DFT results

monoclinic BiInO4 [P2/c], zinc replacing indium (Zn_In), 1 in 4 by DFT-r2SCAN -> net spin moment of the cell 1 μB, largest spin moment on one atom 0.469 μB